DFT results

| crystal | space group | system | theory | calculated bandgap [eV] |
|---|---|---|---|---|
| BAlNP | R3m | +2% biaxial strain in the (0001) plane, other dimensions held | r²SCAN | 1.3 |
| MoReS4 | P-3m1 | at 2 GPa | LDA | 0.0 |